Simulation summary

crystal & space group & system & functional & result \\
\hline
Cu2ZnCl4 & I-42m & (101) surface, 4.7 Å film & HSE06 & average nearest-neighbor distance 2.228 angstrom; distance between the top and bottom atomic planes of the slab 3.614 angstrom; shortest nearest-neighbor distance 2.218 angstrom \\
Ti$_{3}$SnC & P4/mbm & (100) surface, 11.8 Å thick film & r2SCAN & average nearest-neighbor distance 2.216 angstrom; distance between the top and bottom atomic planes of the slab 11.20 angstrom; shortest nearest-neighbor distance 1.903 angstrom \\
LaSeO$_{3}$F & P-1 & (010) surface, 13.4 Å thick film & r2SCAN & average nearest-neighbor distance 1.908 angstrom; distance between the top and bottom atomic planes of the slab 12.27 angstrom; shortest nearest-neighbor distance 1.691 angstrom \\
K$_{2}$Sn$_{3}$Te$_{5}$ & C2/m & (100) surface, 6.8 Å thick film & HSE06 & average nearest-neighbor distance 3.026 angstrom; distance between the top and bottom atomic planes of the slab 4.862 angstrom; shortest nearest-neighbor distance 2.844 angstrom \\
IrNi5Zn6 & Cmmm & (010) surface, 18.3 Å film & r2SCAN & average nearest-neighbor distance 2.452 angstrom; distance between the top and bottom atomic planes of the slab 16.61 angstrom; shortest nearest-neighbor distance 2.407 angstrom \\
ordered GaP$_{0.8}$Sb$_{0.2}$ & I-4 & (100) surface, 13.2 Å thick film & r2SCAN & average nearest-neighbor distance 2.384 angstrom; distance between the top and bottom atomic planes of the slab 12.90 angstrom; shortest nearest-neighbor distance 2.268 angstrom \\
Nb$_{5}$Pt$_{4}$Cu & P4/mmm & (110) surface, 7.9 Å thick film & r2SCAN & average nearest-neighbor distance 2.723 angstrom; distance between the top and bottom atomic planes of the slab 6.050 angstrom; shortest nearest-neighbor distance 2.630 angstrom \\
HgP$_{2}$ & Cm & (11-20) surface, 8.3 Å thick film & r2SCAN & average nearest-neighbor distance 2.413 angstrom; distance between the top and bottom atomic planes of the slab 6.698 angstrom; shortest nearest-neighbor distance 2.098 angstrom \\
SrMg$_{2}$Rh & Cmcm & (001) surface, 16.0 Å thick film & r2SCAN & average nearest-neighbor distance 2.799 angstrom; distance between the top and bottom atomic planes of the slab 14.89 angstrom; shortest nearest-neighbor distance 2.667 angstrom \\
K$_{2}$IrO$_{4}$ & C2/m & (001) surface, 17.4 Å thick film & r2SCAN & average nearest-neighbor distance 2.117 angstrom; distance between the top and bottom atomic planes of the slab 15.16 angstrom; shortest nearest-neighbor distance 1.813 angstrom \\
NbS3-I & P-1 & sheet, 2 layers & HSE06+D3 & average nearest-neighbor distance 2.230 angstrom; thickness d from the bottommost to the topmost atom 15.42 angstrom; mean layer spacing 9.237 angstrom \\
perovskite CaHfS$_{3}$ & - & (100) surface, 3.5 Å thick film & HSE06 & average nearest-neighbor distance 2.490 angstrom; distance between the top and bottom atomic planes of the slab 2.283 angstrom; shortest nearest-neighbor distance 2.394 angstrom \\